Simulation summary

When Mo substituting for Ti at the coincidence interface of C54 TiSi2(001) with Si-terminated 3C-SiC(111) (substituting for Ti 3.4 Å from the interface plane, one solute atom per 0.59 nm², matched at 3:7 surface cells, rotated by 10.7°, SiC strained by 1.6% and 1%, with a the shortest axis and c the longest) is calculated with r²SCAN (remark: not checked against measurements; an idealized interface, with no sites tried inside the SiC), the segregation energy from a substitutional site in bulk TiSi2 (negative if bound) is 0.07 eV. We ran PBEsol (partly with r²SCAN force constants) + T-matrix and Boltzmann transport on Fe on Al's site in zinc-blende AlP in F-43m (neutral, 5 unpaired electrons, 1e20 defects/cm³, 300 K, relaxation-time approximation) (remark: the same calculation in r2SCAN missed its lab check; leaves out scattering by the defect's spin or reorientation) and found that its phonon frequency (below which 50% of the heat is carried) is 2.2 THz and its phonon mean free path (below which 50% of the heat is carried) is 300 nm.